Simulation summary

- α-Si3N4, point defect Pt_Si, 6c site, 4 nitrogen neighbours, average distance 1.74 Å, chemical potentials fixed at the pure-element values: HSE06 (remark: a hybrid suits this metal reservoir poorly; not checked against measurements) ΔEf(q = -2) with the Fermi energy at the VBM 14.39 eV, ΔEf(q = -3) with the Fermi energy at the VBM 18.73 eV, ΔEf(q = -4) with the Fermi energy at the VBM 23.29 eV
- pair of neutral H and Kr atoms in vacuum, lowest electronic state found, unrestricted calculation: scalar-relativistic r2SCAN net number of unpaired spins at a separation of 0.25 Å 1, net number of unpaired spins at a separation of 0.3 Å 1, net number of unpaired spins at a separation of 0.35 Å 1, net number of unpaired spins at a separation of 0.4 Å 1, net number of unpaired spins at a separation of 0.45 Å 1, net number of unpaired spins at a separation of 0.5 Å 1
- AlH2(Me-amd) adsorbed on Al-terminated θ-CuAl2(001), Me-amd: N,N'-dimethylacetamidinate: detailed balance with unit sticking on r2SCAN+rVV10//rev-vdW-DF2 (remark: the same calculation in rev-vdW-DF2 missed its lab check on binding energies) common logarithm of the desorption rate coefficient k_des in s⁻¹ at 200 °C -5.7, common logarithm of the desorption rate coefficient k_des in s⁻¹ at 300 °C -1.0, common logarithm of the desorption rate coefficient k_des in s⁻¹ at 400 °C 2.3
- (101) surface of α-cristobalite SiO2 with Si-CH3 groups at a coverage of 4.9 nm⁻², C atom (in C4F6; bonded to 2 F and C) of reacted hexafluorobutadiene (turned into C5H3F6 (with CH3 from the slab, on Si)), θ = 0.61 nm⁻²: HSE06 ΔSCF on r2SCAN+rVV10 geometries (remark: its lab check passed, but had no case like this; other products may be lower) C 1s binding energy (referenced to the vacuum level of the adsorbate-free surface, calibrated to one measured line) 294.73 eV
- amorphous MgSiO3 network, reaction Si-O + H2O → Si-OH + H-O of one molecule with one Si-O bond, local environment of one typical 1.62 Å bond: 4 O around the attacked Si, 1 Si and 2 Mg around the leaving O, whose remaining bonds make 98° and 130° with that bond: r2SCAN+rVV10 (remark: barely checked against measurements; a learned potential made the glass; other bonds change too; probably about 0.2 eV too low, to judge by coupled cluster on molecules; the search is unsure in glasses with a metal; the attacked bond doesn't fully break) TS energy (relative to the isolated molecule and bare glass) 1.58 eV
- amorphous Al2O3 with 7.2 OH/nm², reaction AsH3 → AsH2* + H*, 1.11 nm² supercell, gas pressure 10 Pa: transition-state theory on HSE06-D3(BJ)//r2SCAN+rVV10 (remark: r2SCAN+rVV10 missed its lab check on sticking probabilities; one patch of a glass that a learned potential made; the product can fall back, so it assumes a further step that takes 1 s; the slab has a lower form; with estimated vibrations) common logarithm of the net per-site reaction rate in s⁻¹ at 150 °C, competition from other reactions ignored -29.2, common logarithm of the net per-site reaction rate in s⁻¹ at 250 °C, competition from other reactions ignored -25.8, common logarithm of the net per-site reaction rate in s⁻¹ at 350 °C, competition from other reactions ignored -23.4, common logarithm of the net per-site reaction rate in s⁻¹ at 450 °C, competition from other reactions ignored -21.7
- bare (110) face of tungsten, full inhibitor layer of 1,2,4-triazole (bound by triazole → C2H3N3*), supercell area 1.48 nm², surface density 2.7 molecules per nm²: optB88-vdW//r2SCAN+rVV10 (remark: r2SCAN+rVV10 missed its lab check on layers' densities and losses; sensitive to the site) mean ΔEr per molecule -4.43 eV, re-adsorption reaction energy of the least strongly bound molecule -4.12 eV
- near-interface oxygen vacancy in a-HfO2/a-SiO2, 2.0 Å into the amorphous HfO2 from interface 1, total charge +1, reaction: H in the O vacancy → the vacancy + H on a nearby anion: HISS + transition-state theory with a kT/h prefactor (remark: one path at one site in one model; not checked against measurements) log10(k_forward [s⁻¹]), ZPE included, at 125 °C -25.4, log10(k_forward [s⁻¹]), ZPE included, at 400 °C -9.5
- aqueous [Ti(C4H3O6)(OH)3(H2O)]²⁻, distorted octahedral, singlet, ligand bound by 1 alcohol O and 1 carboxyl O, protonated at alcohol O; ligand, in any protonation state: L-tartrate: ωB97M-V/SMD//B3LYP-D4 with no outer waters E(HOMO) -9.502 eV, ε_LUMO (orbital may be diffuse) 0.771 eV, continuum solvation free energy ΔG_solv -803.8 kJ mol⁻¹, dipole moment about the center of mass 10.42 D
- dissociation of Ta(NH3)Br5* into Ta(NH2)Br5* and H* on N-terminated ε-TaN(10-11): rev-vdW-DF2 (remark: this method missed its lab check) intrinsic activation energy of the surface step, from the adsorbed reactant 0.34 eV
- the reaction Al(CH3)(Cp)* → Al(Cp)* + CH3* on Al-terminated Al3Ta(110): RPBE//rev-vdW-DF2 (remark: this method puts whole depositions too far uphill) energy change of the surface reaction, each species adsorbed on its own 0.10 eV
- a-InGaZnO4 cooled at a rate of 270 × 10¹² K/s, O atom (neighbours Zn at 1.98 Å (which has 4 O), In at 2.04 Å (5 O), Zn at 2.10 Å (4 O), Zn at 2.11 Å (4 O); 2.33 Å from the defect) at interstitial H (charge 0; as H on metal; nearest metals Zn at 1.7 Å, Ga at 2.4 Å, Zn at 2.5 Å, Ga at 2.8 Å and In at 3.0 Å): HSE06 on r2SCAN geometries (remark: a learned potential made the glass; the structure isn't a minimum in HSE06; this form is never the stable one in HSE06) s contribution to the local spin moment in the PAW sphere 0.006 electrons, p-projected spin density integrated over the atomic PAW sphere 0.117 electrons
- otherwise H-terminated Si(110), band of the bend of SiH bonded to Ge and two Si (mixed with the bend of SiH bonded to three Si; 2 modes per cell) at the reacting site after the step Cl* + H* → HCl(g) (at two bonded surface atoms (Si-Cl and Ge-H)), 1.3 nm² surface cell: PBEsol (remark: not checked against measurements; the product may have lower forms; rough, from few k-points) infrared band strength per cell, summed over the two in-plane axes 440 km/mol
- a-InGaO (In:Ga = 1:1), O atom (bonded to 3 In at 2.07 to 2.28 Å), non-defective cell, melt-quench realization 2: HSE06 on r2SCAN geometries (remark: such values missed their lab check; a learned potential made the glass) C_Q (e²qQ/h) of ¹⁷O 4.30 MHz
- amorphous phase of In-Ga-Zn-O with 1:1:4 cation stoichiometry, O atom (bonded to 4 Zn; 2.95 Å from the defect) at an O vacancy holding one H (charge +1; as H on metal; the missing O was bonded to 1 Ga and 3 Zn; nearest metals Ga at 1.7 Å, Zn at 1.9 Å, Zn at 2.5 Å, Zn at 2.6 Å and Zn at 3.2 Å): r2SCAN (remark: not checked against measurements; a learned potential made the glass; includes a lasting rearrangement of the glass; without the cell's charged background, about 0.2 eV higher per unit of positive charge; with the core hole its sign may differ) initial-state O 1s core-level shift (CLS) from the mean O binding energy in the defect-free film -0.12 eV, initial-state O 1s core-level binding energy shift relative to the same atom in the defect-free structure -0.14 eV
- reaction Rh(acac)(CO)2(g) + 1/2 [Al(N(CH3)2)3]2(g) → RhAl(s) + CH3CCC(CH3)O(g) + 1/2 HN(CH3)2(g) + 5/2 CH3NCH2(g) + 2 CO(g) + 1/2 H2(g) + H2O(g), acac: acetylacetonate: RPBE//rev-vdW-DF2 (remark: this method missed its lab check, putting depositions too far uphill) reaction energy (electronic) 4.16 eV, ΔG_rxn (200 °C, each gas at 1 bar) -1.08 eV, ΔG_rxn (300 °C, each gas at 1 bar) -2.06 eV, ΔG_rxn (400 °C, each gas at 1 bar) -3.03 eV
- an adatom of F on free-standing monolayer GaSe: rev-vdW-DF2 (remark: the same atoms are lower as another defect; such values missed their lab check) charge-state transition level (1+/0) referenced to the VBM 0.46 eV, charge-state transition level (1+/0) under the CBM 1.41 eV, ε(+1/0) − E_vac -5.56 eV
- reaction Mo(HN(CH3)2)(N(CH3)2)N* → Mo(N(CH3)2)N* + HN(CH3)2* on Mo/N-terminated β-Mo2N(001): harmonic transition-state theory on rev-vdW-DF2 (remark: this method missed its lab check on barriers) log10(kf/s⁻¹) at 200 °C 2.8, log10(kf/s⁻¹) at 300 °C 4.7, log10(kf/s⁻¹) at 400 °C 6.0, log10 of the reverse rate constant in s⁻¹ at 300 °C, per site at unit coverages 3.2
- gas-phase dissociative ionization e⁻ + Hf(iPr)(OMe)3 → Hf(iPr)(OMe)2⁺ (rearranged) + OCH3 + 2 e⁻: r2SCAN-D4//ωB97X-D3(BJ) (remark: not checked against measurements) thermochemical threshold at 0 K 10.63 eV
- the gas-phase dissociative ionization e⁻ + ZnCl(Me-amd) → ZnCl⁺ + Me-amd + 2 e⁻, Me-amd: N,N'-dimethylacetamidinato: PBE0-D3(BJ)//ωB97X-D3(BJ) (remark: not checked against measurements) thermochemical threshold at 0 K 12.53 eV
- monoclinic (P21/c) Hf0.5Zr0.5O2 with Zn on 3.12% of the cation sites and compensating vacancies on 1.56% of the O sites, clamped to the polar phase's (111) plane at 0% biaxial strain, in its own lowest orientation, one quasi-random Zr16Hf15ZnO63 cell: LDA (remark: not checked against measurements; the monoclinic phase is strongly distorted) min(apc, bpc, cpc) 5.025 Å, length of the middle pseudocubic axis 5.130 Å, longest pseudocubic lattice parameter 5.324 Å
- TiN(111) covered by 2/3 ML O + 1/3 ML OH, both on the N sites that continue the bulk lattice: r2SCAN ΔSCF on r2SCAN+rVV10 geometries (remark: its lab check passed, but had no case like this; an idealized termination) Fermi-referenced N 1s binding energy of the interior line in the bulk, calibrated using one measured line 397.22 eV
- NiSi2 (Fm-3m), free-standing 0.86 nm diameter [100] nanowire, 24 atoms per repeat, as Ni8Si16, 300 K, current along the wire: PBEsol on rescaled r2SCAN geometries (remark: not checked against measurements; run without spin, though it may be magnetic) ballistic conductance for a Fermi level shift of -0.2 eV 4.06 G₀, ballistic conductance for a Fermi level shift of -0.1 eV 5.02 G₀, ballistic conductance for a Fermi level shift of +0.1 eV 6.81 G₀, ballistic conductance for a Fermi level shift of +0.2 eV 6.62 G₀
- the gas-phase reaction Nb(CH3)3Cl2 → Nb(CH3)Cl2 + C2H6: RPBE//PBE0-D3(BJ) (remark: not checked against measurements) reaction enthalpy ΔrH at T = 298 K 63.8 kJ mol⁻¹
- dissociation AlH2(acac)* → AlH2* + acac* on the Al/Sc-terminated Al3Sc(111) surface, acac: acetylacetonate: harmonic transition-state theory on optB88-vdW//rev-vdW-DF2 (remark: the same calculation in rev-vdW-DF2 missed its lab check on barriers) log10(kf/s⁻¹) at 200 °C 9.9, log10(kf/s⁻¹) at 300 °C 10.5, log10(kf/s⁻¹) at 400 °C 10.9, log10 of the reverse rate constant in s⁻¹ at 300 °C, per site at unit coverages 9.1, log10 of the reaction probability per gas-surface collision at 300 °C 0.0
- amorphous HfO2 with 6.7 OH groups/nm², F atom (in C2F3O2; bonded to C; one of 3 alike) of reacted CF3COOH (split into C2F3O2 (on Hf) and H (on O)), θ = 0.84 nm⁻²: r2SCAN ΔSCF on r2SCAN+rVV10 geometries (remark: its lab check passed, but had no case like this; one small patch, and a learned potential made the glass; other products may be lower) F 1s binding energy (referenced to the vacuum level of the adsorbate-free surface, calibrated to one measured line) 693.17 eV
- elementary step MoHCl3* + * → MoCl3* + H* on Mo(110): rev-vdW-DF2 (remark: this method missed its lab check; further bonds break past the saddle) intrinsic activation energy of the surface step, from the adsorbed reactant 0.64 eV
- gas-phase dissociation MoO2Cl(OiPr) → MoO2(OiPr) + Cl: PBE0-D3(BJ)//ωB97X-D3(BJ) (remark: not checked against measurements) D_0 4.30 eV
- wurtzite GaN with Li on 8.33% of the cation sites and Nb on 8.33% of the cation sites, stress-free, one quasi-random Ga40Li4Nb4N48 cell, uniform polarization reversal through the layered hexagonal structure: HSE06 on r2SCAN+rVV10 geometries calculated band gap (at the transition state) 1.7 eV
- B20 CoSi(001) / 7 atomic planes of Ti-terminated rock-salt TiN(111) / B20 CoSi(001) junction, bottom layer first, near-coincidence cell with 5, 12 and 5 surface unit cells, strain no more than 2.4%, twist angles between neighbouring crystals' close-packed directions θ1 = 7°, θ2 = 7°: r2SCAN + Landauer transport (remark: this method missed its lab check on sharp joins of pure metals; an idealized interface; may not be converged; sensitive to the cell, as the crystal has few channels) specific resistance, ↑ spin channel only 113 fΩ m², spin-down specific resistance 128 fΩ m²
- a free-standing (-111) film of 6 cation layers cut from monoclinic (P21/c) HfO2, bare, doped with 1 Al for Hf and 1 interstitial H per 44 Å² cell, dopants in the second cation layer: one-shot HSE06 on r2SCAN+rVV10 orbitals and geometries (remark: the same calculation in r2SCAN+rVV10 missed its lab check) E_seg (referenced to the film center, negative if favorable) -0.255 eV per Al
- interstitial Cu in amorphous MgAl2O4, charge state q = 0, lowest-energy site per supercell, averaged over supercells: PBEsol on r2SCAN geometries (remark: not checked against measurements; a learned potential made the glass) formation energy in the Cu-rich limit (bulk Cu reference) 2.69 eV, solution energy relative to a free Cu atom -1.38 eV